DFT results

Formula; System; Functional; Remark; Infrared band strength per cell for out-of-plane polarisation [km/mol]
SiO₂ (amorphous, surface OH: 4.1 nm⁻²); "band of the symmetric C-H stretch of CH2 bonded to C and N (the lower in wavenumber of 2 such; one mode per cell) at the reacting site before the step (O)2Hf(NEtMe)2* + H2O → (O)2Hf(NEtMe)(OH)* + HNEtMe (earlier: Hf(NEtMe)4 binds at O-H and loses NEtMe as HNEtMe, then the grafted group loses NEtMe as HNEtMe to another O-H), 1.5 nm² per periodic cell"; rev-vdW-DF2; "not checked against measurements; one small patch, and a learned potential made the glass"; 37